DFT results

Within r²SCAN+rVV10, polar orthorhombic (Pca21) HfO<sub>2</sub> with Sc on 3.12% of the cation sites and Ta on 3.12% of the cation sites (all stresses relaxed to zero, one SQS model Hf<sub>30</sub>ScTaO<sub>64</sub>, homogeneous (not domain-wall) switching with polar and spacer layers swapped) (remark: not checked against measurements) is found to have a switching barrier of 85.9 meV per formula unit, an energy of the reversed state relative to the start, with the dopants left in place of -0.2 meV per formula unit and a spontaneous polarization (half the charge switched along c) of 54.1 μC/cm².

polar orthorhombic (Pca21) Hf0.5Zr0.5O2 with Co on 3.12% of the cation sites and compensating vacancies on 1.56% of the O sites (stress-free, one quasi-random Zr16Hf15CoO63 cell, uniform polarization reversal through the tetragonal structure) was studied in r²SCAN+rVV10 (remark: not checked against measurements), where its switching barrier equals 48.4 meV per formula unit, its energy of the reversed state relative to the start, with the dopants left in place equals 10.4 meV per formula unit and its spontaneous polarization (half the charge switched along c) equals 49.7 μC/cm².

Within DFT (PBEsol), wurtzite GaN with Lu on 16.7% of the cation sites (stress-free, one quasi-random Ga40Lu8N48 cell, uniform polarization reversal through the layered hexagonal structure) (remark: not checked against measurements) is found to have a switching barrier of 329.8 meV per formula unit, an energy of the reversed state relative to the start, with the dopants left in place of 1.3 meV per formula unit and a spontaneous polarization (half the charge switched along c) of 123.1 μC/cm².

the polar o-phase of Hf<sub>0.5</sub>Zr<sub>0.5</sub>O<sub>2</sub> (space group Pca2_1) doped with W at 12.5% of cation sites and charge-balanced by vacancies on 6.25% of cation sites (0 GPa, one Zr<sub>14</sub>Hf<sub>12</sub>W<sub>4</sub>O<sub>64</sub> quasirandom supercell, spatially uniform +P to −P switching, tetragonal pathway) was studied in DFT-LDA (remark: not checked against measurements; the polar phase is strongly distorted; the tetragonal structure is distorted), where its switching barrier equals 43.7 meV per formula unit, its energy of the reversed state relative to the start, with the dopants left in place equals 9.4 meV per formula unit and its spontaneous polarization (half the charge switched along c) equals 43.2 μC/cm².

Within DFT (PBEsol), wurtzite GaN alloyed with Sc at 4.17% of the cation sites (σ = 0, Ga<sub>46</sub>Sc<sub>2</sub>N<sub>48</sub> SQS (one configuration), homogeneous P reversal, wurtzite → h-BN-like → inverted wurtzite) (remark: not checked against measurements) is found to have a switching barrier of 428.9 meV per formula unit and an energy of the reversed state relative to the start, with the dopants left in place of 0.0 meV per formula unit.

polar orthorhombic (Pca21) HfO2 with uncompensated vacancies on 1.56% of the O sites ((111) film at 0% biaxial strain, Hf32O63 cell, uniform polarization reversal with the polar and spacer layers swapping roles) was studied in DFT-LDA (remark: not checked against measurements; another path to the same state is lower), where its switching barrier equals 119.5 meV per formula unit.

polar orthorhombic (Pca21) Hf<sub>0.5</sub>Zr<sub>0.5</sub>O<sub>2</sub> with Mg on 3.12% of the cation sites and compensating vacancies on 1.56% of the O sites ((001) layer under equibiaxial strain of 0%, one Zr<sub>16</sub>Hf<sub>15</sub>MgO<sub>63</sub> special quasi-random cell, domain-wall-free polarization reversal through the tetragonal phase) was studied in DFT (PBEsol) (remark: not checked against measurements), where its switching barrier equals 48.9 meV per formula unit, its energy of the reversed state relative to the start, with the dopants left in place equals 9.4 meV per formula unit and its spontaneous polarization (half the charge switched along c) equals 50.3 μC/cm².

Within r²SCAN+rVV10, wurtzite GaN alloyed with Lu at 41.7% of the cation sites (σ = 0, Ga<sub>28</sub>Lu<sub>20</sub>N<sub>48</sub> SQS (one configuration), homogeneous P reversal, wurtzite → h-BN-like → inverted wurtzite) (remark: not checked against measurements) is found to have a switching barrier of 177.1 meV per formula unit, an energy of the reversed state relative to the start, with the dopants left in place of -4.6 meV per formula unit and a spontaneous polarization (half the charge switched along c) of 106.1 μC/cm².

Within DFT-LDA, polar orthorhombic (Pca21) ZrO<sub>2</sub> with Ca on 3.12% of the cation sites and compensating vacancies on 1.56% of the O sites ((111) layer under equibiaxial strain of -2%, one Zr<sub>31</sub>CaO<sub>63</sub> special quasi-random cell, domain-wall-free polarization reversal through the tetragonal phase) (remark: not checked against measurements) is found to have a switching barrier of 26.9 meV per formula unit, an energy of the reversed state relative to the start, with the dopants left in place of 18.9 meV per formula unit and a spontaneous polarization (half the charge switched along c) of 53.1 μC/cm².

polar orthorhombic (Pca21) ZrO2 with Sc on 6.25% of the cation sites and compensating vacancies on 1.56% of the O sites (stress-free, one quasi-random Zr30Sc2O63 cell, uniform polarization reversal through the tetragonal structure) was studied in DFT (PBEsol) (remark: not checked against measurements), where its switching barrier equals 29.6 meV per formula unit, its energy of the reversed state relative to the start, with the dopants left in place equals 4.2 meV per formula unit and its spontaneous polarization (half the charge switched along c) equals 50.3 μC/cm².

Within r2SCAN meta-GGA, orthorhombic Pca2_1 Hf<sub>0.5</sub>Zr<sub>0.5</sub>O<sub>2</sub> with Gd and Ti on 12.5% and 6.25% of the cation sites and compensating V_O on 3.12% of the O sites (σ = 0, Hf<sub>13</sub>Zr<sub>13</sub>Gd<sub>4</sub>Ti<sub>2</sub>O<sub>62</sub> SQS (one configuration), lowest path found for P reversal of 32 f.u., no constraint on the path) (remark: not checked against measurements; the polar phase is strongly distorted) is found to have a switching barrier of 59.0 meV per formula unit.

wurtzite AlN alloyed with Sc at 27.1% of the cation sites ((0001)-oriented film at -1% biaxial strain, single Al<sub>35</sub>Sc<sub>13</sub>N<sub>48</sub> special quasirandom structure, lowest unconstrained polarization-switching path found for 48 formula units) was studied in DFT-LDA (remark: not checked against measurements), where its switching barrier equals 81.3 meV per formula unit.

wz-AlN with Si and compensating vacancies on 6.25% and 2.08% of the cation lattice sites, respectively (σ = 0, Al<sub>44</sub>Si<sub>3</sub>N<sub>48</sub> SQS (one configuration), lowest path found for P reversal of 48 f.u., no constraint on the path) was studied in HSE06 on r²SCAN+rVV10 geometries (remark: not checked against measurements), where its switching barrier equals 67.5 meV per formula unit.

Within DFT (PBEsol), polar o-Hf<sub>0.5</sub>Zr<sub>0.5</sub>O<sub>2</sub> with 6.25% of the cations replaced by Ce (all stresses relaxed to zero, one SQS model Hf<sub>15</sub>Zr<sub>15</sub>Ce<sub>2</sub>O<sub>64</sub>, homogeneous (not domain-wall) switching with polar and spacer layers swapped) (remark: not checked against measurements; another path to the same state is lower) is found to have a switching barrier of 89.9 meV per formula unit.

Within HSE06 on r²SCAN+rVV10 geometries, wurtzite GaN alloyed with Gd at 16.7% of the cation sites ((0001)-oriented film at +1% biaxial strain, single Ga<sub>40</sub>Gd<sub>8</sub>N<sub>48</sub> special quasirandom structure, lowest unconstrained polarization-switching path found for 48 formula units) (remark: not checked against measurements) is found to have a switching barrier of 80.2 meV per formula unit.

polar orthorhombic (Pca21) HfO2 with Ca on 6.25% of the cation sites and compensating vacancies on 3.12% of the O sites (stress-free, one quasi-random Hf30Ca2O62 cell, lowest unconstrained path found for polarization reversal in 32 formula units) was studied in DFT (PBEsol) (remark: not checked against measurements), where its switching barrier equals 28.0 meV per formula unit.

Within r²SCAN+rVV10, wurtzite GaN alloyed with In at 25% of the cation sites (σ = 0, Ga<sub>36</sub>In<sub>12</sub>N<sub>48</sub> SQS (one configuration), lowest path found for P reversal of 48 f.u., no constraint on the path) (remark: not checked against measurements) is found to have a switching barrier of 115.4 meV per formula unit.

Within DFT (PBEsol), wurtzite ZnO alloyed with Mg at 66.7% of the cation sites (ε = -2% (biaxial), (0001) film, Mg<sub>32</sub>Zn<sub>16</sub>O<sub>48</sub> SQS supercell, collective wurtzite-to-wurtzite inversion via the layered-hexagonal geometry) (remark: not checked against measurements) is found to have a switching barrier of 262.2 meV per formula unit and an energy of the reversed state relative to the start, with the dopants left in place of -0.3 meV per formula unit.

Within DFT-LDA, Pca2₁ HfO<sub>2</sub> ((101) thin film, -1% biaxial misfit strain, collective polarization reversal passing through the tetragonal structure) (remark: not checked against measurements) is found to have a switching barrier of 83.9 meV per formula unit and a spontaneous polarization (half the charge switched along c) of 58.9 μC/cm².

Within DFT-LDA, polar orthorhombic (Pca21) Hf<sub>0.5</sub>Zr<sub>0.5</sub>O<sub>2</sub> with Ca on 3.12% of the cation sites and compensating vacancies on 1.56% of the O sites ((001) film with ε<sub>xx</sub> = ε<sub>yy</sub> = +2% in the film plane, one Zr<sub>16</sub>Hf<sub>15</sub>CaO<sub>63</sub> SQS supercell, homogeneous reversal via space group Pbcm, O atoms traversing the cation planes) (remark: not checked against measurements) is found to have a switching barrier of 143.9 meV per formula unit, an energy of the reversed state relative to the start, with the dopants left in place of 0.4 meV per formula unit and a spontaneous polarization (half the charge switched along c) of 66.7 μC/cm².

Within DFT-LDA, wurtzite AlN carrying Mg on the cation sublattice at 4.17% site occupancy and O on the anion sublattice at 4.17% site occupancy (σ = 0, Al<sub>46</sub>Mg<sub>2</sub>N<sub>46</sub>O<sub>2</sub> SQS (one configuration), lowest path found for P reversal of 48 f.u., no constraint on the path) (remark: not checked against measurements) is found to have a switching barrier of 86.8 meV per formula unit.

Within HSE06 on r²SCAN+rVV10 geometries, wurtzite AlN alloyed with Sc at 20.8% of the cation sites (σ = 0, Al<sub>38</sub>Sc<sub>10</sub>N<sub>48</sub> SQS (one configuration), lowest path found for P reversal of 48 f.u., no constraint on the path) (remark: not checked against measurements) is found to have a switching barrier of 75.4 meV per formula unit.

wz-Al<sub>0.75</sub>Sc<sub>0.25</sub>N with Hf and compensating vacancies on 12.5% and 4.17% of the cation lattice sites, respectively (σ = 0, Al<sub>28</sub>Sc<sub>12</sub>Hf<sub>6</sub>N<sub>48</sub> SQS (one configuration), homogeneous P reversal, wurtzite → h-BN-like → inverted wurtzite) was studied in r2SCAN meta-GGA (remark: not checked against measurements), where its switching barrier equals 76.4 meV per formula unit, its energy of the reversed state relative to the start, with the dopants left in place equals 24.5 meV per formula unit and its spontaneous polarization (half the charge switched along c) equals 91.4 μC/cm².

wurtzite AlN alloyed with Sc at 41.7% of the cation sites (ε = -3% (biaxial), (0001) film, Al<sub>28</sub>Sc<sub>20</sub>N<sub>48</sub> SQS supercell, collective wurtzite-to-wurtzite inversion via the layered-hexagonal geometry) was studied in r2SCAN meta-GGA (remark: not checked against measurements), where its switching barrier equals 417.3 meV per formula unit and its energy of the reversed state relative to the start, with the dopants left in place equals -2.5 meV per formula unit.

Within DFT-LDA, wurtzite AlN alloyed with La at 16.7% of the cation sites (ε = +1% (biaxial), (0001) film, Al<sub>40</sub>La<sub>8</sub>N<sub>48</sub> SQS supercell, collective wurtzite-to-wurtzite inversion via the layered-hexagonal geometry) (remark: not checked against measurements) is found to have a switching barrier of 384.4 meV per formula unit, an energy of the reversed state relative to the start, with the dopants left in place of 10.7 meV per formula unit and a spontaneous polarization (half the charge switched along c) of 118.4 μC/cm².

wurtzite GaN alloyed with Sc at 16.7% of the cation sites ((0001)-oriented film at +3% biaxial strain, single Ga<sub>40</sub>Sc<sub>8</sub>N<sub>48</sub> special quasirandom structure, lowest unconstrained polarization-switching path found for 48 formula units) was studied in DFT-LDA (remark: not checked against measurements), where its switching barrier equals 85.0 meV per formula unit.

Within RPA@r²SCAN on r²SCAN+rVV10 geometries, Pca2₁ ZrO<sub>2</sub> ((001) orientation, -2% biaxial strain, uniform P reversal, SA pathway (O across the cation planes) via Pbcm) (remark: not checked against measurements) is found to have a switching barrier of 143.8 meV per formula unit.

Within DFT (PBEsol), polar orthorhombic (Pca21) ZrO<sub>2</sub> with Al on 3.12% of the cation sites and Ta on 3.12% of the cation sites (0 GPa, one Zr<sub>30</sub>AlTaO<sub>64</sub> quasirandom supercell, spatially uniform +P to −P switching, tetragonal pathway) (remark: not checked against measurements) is found to have a switching barrier of 31.7 meV per formula unit, an energy of the reversed state relative to the start, with the dopants left in place of 0.0 meV per formula unit and a spontaneous polarization (half the charge switched along c) of 51.8 μC/cm².

wurtzite GaN with Ca on 4.17% of the cation sites and Si on 4.17% of the cation sites (stress-free, one quasi-random Ga44Ca2Si2N48 cell, uniform polarization reversal through the layered hexagonal structure) was studied in r2SCAN meta-GGA (remark: not checked against measurements), where its switching barrier equals 478.7 meV per formula unit, its energy of the reversed state relative to the start, with the dopants left in place equals 1.8 meV per formula unit and its spontaneous polarization (half the charge switched along c) equals 132.5 μC/cm².

wurtzite Al0.67Sc0.33N with Zn on 12.5% of the cation sites and compensating vacancies on 4.17% of the N sites (stress-free, one quasi-random Al26Sc16Zn6N46 cell, lowest unconstrained path found for polarization reversal in 48 formula units) was studied in r²SCAN+rVV10 (remark: not checked against measurements), where its switching barrier equals 34.4 meV per formula unit.

Within DFT-LDA, wurtzite GaN alloyed with Sc at 45.8% of the cation sites (σ = 0, Ga<sub>26</sub>Sc<sub>22</sub>N<sub>48</sub> SQS (one configuration), homogeneous P reversal, wurtzite → h-BN-like → inverted wurtzite) (remark: not checked against measurements) is found to have a switching barrier of 87.1 meV per formula unit and an energy of the reversed state relative to the start, with the dopants left in place of -1.8 meV per formula unit.

Within r²SCAN+rVV10, wurtzite AlN alloyed with Yb at 8.33% of the cation sites (σ = 0, Al<sub>44</sub>Yb<sub>4</sub>N<sub>48</sub> SQS (one configuration), lowest path found for P reversal of 48 f.u., no constraint on the path) (remark: not checked against measurements) is found to have a switching barrier of 75.5 meV per formula unit.